Task: estimate the Boltzmann equation in r2SCAN result for ordered Hg0.5Zn0.5Se0.5S0.5 [R3m, no. 160].
Answer: fractional contribution of intermode tunnelling to κph at T = 300 K from the phonon Boltzmann equation in r2SCAN 4.02 %, lattice thermal conductivity anisotropy ratio κ_max/κ_min at 300 K (BTE, r2SCAN) 1.95, r2SCAN BTE phonon thermal conductivity κph in the direction of poorest heat conduction at 300 K 1.21 W/mK, mean relative phonon linewidth at 300 K (BTE, r2SCAN) 4.79 % and average lattice thermal conductivity at 300 K (r2SCAN) 2 W/mK

Q: What does r²SCAN give for ordered Cs0.75Rb0.25O2 [I-42m, no. 121] (remark: the magnetic order is undecided)?
A: The maximum local magnetic moment is 0.32 μ_B, the magnetization is 0.00 T and the energy by which FM order is favored over the best competing order is -1 meV per magnetic atom.

Q: What does r²SCAN give for Pd7B3 [P63mc]?
A: The lowest principal value of ρe-ph at 300 K from r2SCAN with any correction for spin-orbit interaction is 21.41 uOhm cm.

Q: What does r²SCAN give for ordered Sr0.25Ca0.75O [R-3m, no. 166]?
A: The incompressibility is 110 GPa.